First-principles data

According to r2SCAN+rVV10, trigonal germanium dioxide (101̄0) on tungsten diselenide (0001) has a work of separation of 0.265 J m⁻², a shortest distance across the interface of 3.06 angstrom and an interfacial dipole of 0.311 eV.
According to r2SCAN+rVV10 with HSE06 band edges, a bilayer with zirconium nitride iodide on top of zirconium diselenide (remark: this method failed a lab check: barrier for holes) has a hole barrier from ZrSe₂ into ZrNI of -0.585 eV.
According to r2SCAN+rVV10, praseodymium dihydride (111) on ScAlN₂(010) [wurtzite (10-10)] has a shortest distance across the interface of 2.03 angstrom and an interfacial dipole of 0.930 eV.
According to r2SCAN, Cu with Pd in solid solution (700 K) has an intergranular segregation free energy of -0.185 eV, an E_seg at the most stable site of -0.374 eV and a volume change per solute atom of 4.03 Å^3.
According to r2SCAN+rVV10 with HSE06 band edges, P63mc CdSe(10-10) on R-3m Bi2Se3(0001) has a hole barrier from CdSe into Bi₂Se₃ of 0.128 eV and an electron barrier from Bi₂Se₃ into CdSe of 1.36 eV.
At the a dielectric-dependent hybrid+SOC level, the lanthanum indate/barium zirconate interface, coherently strained to (001)-oriented BaZrO₃ shows a hole barrier from LaInO₃ into BaZrO₃ of 0.288 eV, a theoretical Eg(LaInO₃) of 4.64 eV and a theoretical Eg(BaZrO₃) of 5.16 eV.
According to r2SCAN+rVV10, magnesium indium sulfide (100) on gallium arsenide (100) has a shortest distance across the interface of 2.32 angstrom and an interfacial dipole of 0.326 eV.
According to r2SCAN+rVV10, YNi₂(110) on vanadium(110), lattice match 2 has a work of separation of 4.35 J m⁻², a shortest distance across the interface of 2.19 angstrom and a contact potential difference Φ(YNi₂) − Φ(V) of -0.858 eV.
According to r2SCAN+rVV10, platinum(111) on thorium disulfide (001) (remark: this method failed a lab check: work of separation) has a work of separation of 2.16 J m⁻².
According to r2SCAN+rVV10 with HSE06 band edges, the SiGe(110)/cubic cadmium selenide (110) heterojunction has a hole barrier from SiGe into CdSe of 1.77 eV and an electron barrier from CdSe into SiGe of 1.39 eV.
At the r2SCAN+rVV10 level, a bilayer with tungsten sulfoselenide on top of Mo₀.₅W₀.₅S₂ shows a binding energy between the layers of 17.7 meV/Å², an interlayer separation of 3.41 angstrom and an interfacial dipole of -0.0152 eV.
At the HSE06 with spin-orbit coupling where it matters, averaged at 300 K, over all directions level, Sn₂CdBeP₄ [No. 82] shows an average effective mass of holes with the HSE06 hybrid functional of 0.42 m₀.